Simulation summary

r2SCAN+rVV10 gives orthorhombic HfCoAs (Pnma) a volume of 14.5 Å³/atom. r2SCAN meta-GGA gives orthorhombic Pt4Si (Pbcm) a volume of 15.1 Å³/atom. r2SCAN meta-GGA predicts that monoclinic YSb3Te6 (P21/m) has a volume of 34.6 Å³/atom. r2SCAN+U predicts that orthorhombic Ga2VO4 (Imma) has a volume of 10.4 Å³/atom. r2SCAN+rVV10 gives trigonal Pb2Bi2Po2S3 (P-3m1) a volume of 30.0 Å³/atom. HSEsol gives orthorhombic Sr3Mg2Al9 (Immm) a volume of 22.4 Å³/atom. r2SCAN+rVV10 gives orthorhombic Ge3Se4 (I222) a volume of 26.7 Å³/atom. r2SCAN meta-GGA predicts that VTe5 (Cmcm) has a volume of 33.4 Å³/atom.